DFT results

| crystal | symmetry | theory | result |
|---|---|---|---|
| tetragonal GeHgSe<sub>4</sub>Zn | I-4, no. 82 | r²SCAN+rVV10 | V/N 25.1 Å^3/atom |
| monoclinic magnesium beryllium oxide (MgBe<sub>4</sub>O<sub>5</sub>) | P2<sub>1</sub>, no. 4 | DFT-r2SCAN | crystallographic density D<sub>x</sub> 3.05 g/cm³; crystal binding energy relative to isolated atoms 6.03 eV atom⁻¹ |
| monoclinic Al<sub>2</sub>S<sub>2</sub>Se | C2/c, no. 15 | DFT-HSE06 | calculated E<sub>gap</sub> 2.90 eV |
| Ti2RuAl | Fm-3m | DFT-PBEsol | magnetization M 0.00 Bohr magnetons per atom |